Computed values

| formula | space group | case | theory | average volume per atom [Å³/atom] |
|---|---|---|---|---|
| monoclinic Ga₂AlZn₃Hf | #12 | C2/m chemical order, 67% hetero-pairs | PET-MAD-S 1.6 (machine-learned potential) | 17.8 |